1. Pt3S2Se4 (C2/m), -2.4% biaxial strain in the (001) plane: PBE0 calculated E_g (direct) 0.625 eV
2. Cu2NiBi (Fm-3m): DFT-PBEsol E_form 0.29 eV/atom